Calculated properties

Task: estimate the the RPA on a second structure type (on r²SCAN's orbitals) result for cubic KBaSb (F-43m, #216) (type: ZrBeSi).
Answer: RPA relative energy of the ZrBeSi-type structure -54 meV/atom